First-principles data

Compound; Space group; System; Theory; Remark; Result
NaCl-type InTe; -; neutral In-site vacancy (VIn), supercell of 32 atoms; PBE; -; electronic DOS in a window of about ±0.4 eV centered on the Fermi energy 0.403 states/eV per atom
AuBe5-type ZrNi5; F-43m; Au substituting for Ni (16-fold site), 1 in 20; PBEsol; doubtful; "electronic DOS in a window of about ±0.4 eV centered on the Fermi energy 0.998 states/eV per atom; degree of spin polarisation around EF -5.98 %; total magnetization of the cell 0.644 μB"
α-Sn; Fd-3m; -; BLYP; -; electronic DOS in a window of about ±0.4 eV centered on the Fermi energy 0.154 states/eV per atom
Hf₂CoNi₃Si₄; C222; -; LDA; -; "electronic DOS in a window of about ±0.4 eV centered on the Fermi energy 0.594 states/eV per atom; degree of spin polarisation around EF -1.59 %; maximum atom-resolved spin moment 0.361 μB"
Ir₂NbVO₈; Pmmm; F replacing O (F_O) (next to 1 Ir and 2 Nb), substituted fraction x = 1/16; PBEsol; -; "electronic DOS in a window of about ±0.4 eV centered on the Fermi energy 0.427 states/eV per atom; degree of spin polarisation around EF 27.74 %; total magnetization of the cell 1.2 μB; maximum atom-resolved spin moment 0.645 μB"
AlB2-type YSi₂; -; neutral interstitial C (Cᵢ), supercell of 24 atoms; PBE; -; electronic DOS in a window of about ±0.4 eV centered on the Fermi energy 0.456 states/eV per atom
SnReS₄; P6̄m2; neutral Sn-site vacancy (VSn), supercell of 24 atoms; PBE; -; electronic DOS in a window of about ±0.4 eV centered on the Fermi energy 0.546 states/eV per atom
HfZrWMo₃; R3m; Ta replacing Mo (TaMo), substituted fraction x = 1/12; r2SCAN; -; electronic DOS in a window of about ±0.4 eV centered on the Fermi energy 0.520 states/eV per atom